First-principles data

crystal, space group, system, functional, remark, result
Hf2 In1 P1, #194, "(0001) biaxial strain, ε = -0.75%", SCAN+rVV10, -, DOS within ~0.2 eV of EF 0.276 states/eV per atom
yttrium hexaboride (YB6), #221, "(110) biaxial strain, ε = -1%", GGA-PBEsol, -, DOS within ~0.2 eV of EF 0.120 states/eV per atom; E(ε) − E(0) 1.865 meV per atom; average of the two in-plane principal stresses (tension taken as positive) -3.104 GPa
Co4 Ir3, #71, -, PBEsol+SOC, -, DOS within ~0.2 eV of EF 1.310 states/eV per atom; maximum atom-resolved spin moment 1.090 μB; largest magnitude of the atomic orbital moment μL 0.067 μB
Ag2 F3, #167, R-3 starting geometry, HSE, "doubtful: the run may have ended in a false, metastable or unconverged electronic or spin state", DOS within ~0.2 eV of EF 0.296 states/eV per atom
In3 Ni2, #164, uniaxial [0001] strain of +2.4%, r²SCAN, -, DOS within ~0.2 eV of EF 0.307 states/eV per atom; longitudinal stress in uniaxial tension (+) or compression (−) 4.037 GPa
Sc5IrIn4, P4/mmm, -, WC, -, DOS within ~0.2 eV of EF 0.859 states/eV per atom
diiron silicide (Fe2Si), #164, "(0001) biaxial strain, ε = +0.5%", HSE, -, DOS within ~0.2 eV of EF 0.344 states/eV per atom; spin polarisation near the Fermi level -24.54 %; maximum atom-resolved spin moment 2.977 μB
Co2 Ga2 Ir1 Ni3, #115, -, AM05, -, DOS within ~0.2 eV of EF 0.943 states/eV per atom; spin polarisation near the Fermi level -51.77 %; maximum atom-resolved spin moment 1.478 μB